Calculated properties

When LiBGeS4 (I-4) is calculated with PBEsol, the crystallographic density Dx is 2.773 g cm⁻³, the ⟨dNN⟩ is 2.036 angstrom, the a-axis length is 5.531 angstrom, the cell parameter along the c axis is 8.558 angstrom and the average first-shell bond length around the S site is 1.920 angstrom.

When zinc-blende GaSb (F-43m) ((001)-plane biaxial strain: +1%) is calculated with PBEsol, the crystallographic density Dx is 5.519 g cm⁻³, the ⟨dNN⟩ is 2.655 angstrom, the d_min(Ga–first shell) is 2.655 angstrom, the largest Ga–ligand distance in the first coordination shell is 2.655 angstrom and the perpendicular strain ε⊥ along the (001) normal is -0.902 %. In experiments on unstrained GaSb (zincblende, F-43m), the density is 5.614 g/cm³.